## NaTlBr₂Cl₂ (space group Cm)
PET-OMat-S+D3(BJ) (machine-learned potential) results
lowest zone-centre optic mode frequency (negative when imaginary): 45.72 cm-1

## IrAgCu₂Ga₄ (space group P3m1)
MACE-MPA-0 (machine-learned potential) results
lowest zone-centre optic mode frequency (negative when imaginary): 35.28 cm-1